With DFT-r2SCAN, we obtain for Pt₂Sn₃ (101̄1) (space group No. 194) (terminated by 2 Sn over Pt) a work function Φ of 4.6 eV.
With r2SCAN+rVV10 with HSE06 band edges, we obtain for interstitial O (Oᵢ) in MgMoTeO₆ (space group No. 18) a (2+/+) thermodynamic transition level above the valence band edge of 0.80 eV, a (2+/+) thermodynamic transition level below the conduction band edge of 3.39 eV, a (+/0) thermodynamic transition level above the valence band edge of 1.06 eV, a donor ionization energy (+/0) of 3.13 eV, a (0/2-) thermodynamic transition level above the valence band edge of 2.34 eV and a (0/2-) thermodynamic transition level below the conduction band edge of 1.85 eV.
With DFT-r2SCAN, we obtain for Y₅Ir₃ (0001) (space group No. 193) (terminated by Y₃Ir₃ over 2 Y and, on the other side, terminated by 2 Y over Y₃Ir₃) an averaged surface energy E_surf of 1.01 J m-2 and a mean tensile surface stress τ (in-plane average) of 1.1 N/m.
Calculations on the (001) surface of GaAlP2 (space group P-4m2) (ending in half a plane of Ga over P, from the bulk band edges) with DFT-r2SCAN yield an EA of 3.5 eV.
With r2SCAN+rVV10 with HSE06 band edges, we obtain for a missing H atom (v_H) in B1 RbH a number of unpaired spins in charge state +1 of 0.00 and a number of unpaired spins in charge state 0 of 1.
Calculations on a random solid solution of AlₓSc₁₋ₓN (x = 0.633) (space group No. 186) with DFT-r2SCAN yield an average Al–N nearest-neighbor distance of 1.91 Å and an average Sc–N nearest-neighbor distance of 2.08 Å.
Calculations on the (100) surface of Sm(NH2SO3)3·H2O (space group P-1) (ending in half a plane of O over O, from the bulk band edges) with DFT-HSE06 (remark: 4f levels left out) yield an EA of 1.7 eV.
Calculations on Ca on the Mo site (Ca_Mo) in powellite (CaMoO₄) with DD-RSH-CAM yield a (4+/3+) thermodynamic transition level above the valence band edge of 1.39 eV, a (4+/3+) thermodynamic transition level below the conduction band edge of 5.41 eV, a (3+/2+) thermodynamic transition level above the valence band edge of 2.32 eV, a (3+/2+) thermodynamic transition level below the conduction band edge of 4.49 eV, a (2+/+) thermodynamic transition level above the valence band edge of 3.06 eV and a (2+/+) thermodynamic transition level below the conduction band edge of 3.75 eV.
With DFT-HSE06, we obtain for the (10-14) surface of NiCO3 (space group R-3c) (ending in O over NiCO, from the bulk band edges) an ionization potential of 8.3 eV.
With PBE0, we obtain for the Ca–vacancy complex (Ca_Ga–v_Ga) in β-Ga₂O₃ (space group No. 12) (remark: Ca_Ga–v_Ga(-3) may not be converged; Ca_Ga–v_Ga(-4) may not be converged; Ca_Ga–v_Ga can rearrange into a lower defect) a (3-/4-) thermodynamic transition level above the valence band edge of 2.94 eV.
Calculations on SrMg₁₁Ag (001) (space group No. 12) (terminated by SrMg₂ over 2 Mg) with DFT-r2SCAN yield a work function Φ of 3.1 eV.
With DFT-r2SCAN, we obtain for an isolated Si solute atom in AlB2-type TaB₂ (space group No. 191) (remark: it replaces B) a dissolution enthalpy under solute-saturated conditions of 3.25 eV, a volume change ΔV of 8.8 Å³ per solute atom and a binding energy Eb of the most strongly bound adjacent solute–vacancy pair of 1.21 eV.
Calculations on the (001) surface of Ba2In5P5 (space group Pnma) (ending in P over In, from the bulk band edges) with DFT-HSE06 yield an EA of 3.9 eV.
With DFT-HSE06, we obtain for As vacancy in GeAs4Te7 (space group P-3m1) (site 2d at 1/3 2/3 0.16) (remark: further charges may be stable) a (+/3-) thermodynamic transition level above the valence band edge of 0.09 eV and a (+/3-) thermodynamic transition level below the conduction band edge of 0.42 eV.
With r2SCAN on a learned potential's paths, we obtain for B migration by the interstitial mechanism in Ho3ReB7 (space group Cmcm) (path: the easiest) a migration energy ΔEm of 0.04 eV.
With DFT-r2SCAN, we obtain for Ti₅N₂ (301) (space group No. 15) (terminated by Ti₀.₅N₀.₅ (out of Ti₃N₂) over half a plane of Ti, half a plane of Ti, Ti₂.₅N₁.₅ (out of Ti₃N₂) and Ti) a work function Φ of 3.0 eV.
Calculations on CoTiWO₆ (21̄1̄4) (space group No. 163) (terminated by half a plane of O over O, half a plane of O and CoTiW) with r2SCAN+U yield a local magnetic moment of the topmost Co atoms of 2.48 μB.
Calculations on Sr₂SnGeTe₄ (101̄) (space group No. 10) (terminated by Te over SrSn, from the bulk band edges) with r2SCAN+rVV10 yield an ionization potential of 4.1 eV.
With r2SCAN with HSE06 band edges, we obtain for F on Se's site in chalcopyrite AgAlSe2 (space group I-42d) a ZPL for capture of a valence-band hole (initial charge state -1) of 1.18 eV, a Franck-Condon shift dFC for capture of a hole by a center of charge -1 of 0.45 eV, an avg. phonon energy (h⁺ capture at q = -1) of 22 meV, a lower-bound estimate of the Huang–Rhys parameter S for hole trapping in charge state -1 of 20.4, a classical activation energy for non-radiative capture of a hole by the defect with charge -1 of 0.29 eV and an emission peak energy for radiative hole capture in charge state -1 of 0.72 eV.
Calculations on TmOI (space group No. 129) with r2SCAN+rVV10 yield a layer height h from lowest to highest nucleus of 5.90 Å, a single-layer strain on separation from the parent crystal of 0.0 %, a basal spacing of the crystal of 9.16 Å and a shortest interlayer contact distance d_min of 4.26 Å.
Calculations on a F atom occupying a S lattice site (F_S) in AgCu₂PS₄ (space group No. 31) (Wyck. 4b, frac. coords. 0.22 0.66 0.63) with r2SCAN with HSE06 band edges yield a (+/-) thermodynamic transition level above the valence band edge of 1.25 eV and a (+/-) thermodynamic transition level below the conduction band edge of 1.17 eV.
With r2SCAN with HSE06 band edges, we obtain for a missing O atom (v_O) in ZnTi(BO₃)₂ (space group No. 14) (4e site at (0.06, 0.67, 0.9), most favorable growth conditions for the defect) (remark: further charges may be stable) a defect formation energy E^f for a mid-gap Fermi level of -0.24 eV.
Calculations on a missing Zn atom (v_Zn) in BaZn₂Si₂O₇ (space group No. 63) (at the chemical potential limit most favorable to the defect) with r2SCAN with HSE06 band edges (remark: further charges may be stable) yield a defect formation energy E^f for a mid-gap Fermi level of 2.71 eV.
Calculations on a neutral F vacancy (on the site with bonds of Y 2.29, Y 2.30, Y 2.50 Å) in YF3 (orthorhombic, charge 0, unpaired electrons: 1) with RPA+ on HSE06's orbitals (remark: not checked against measurements) yield an energy of formation taking half the total energy of an isolated F₂ molecule as the reference of 7.10 eV.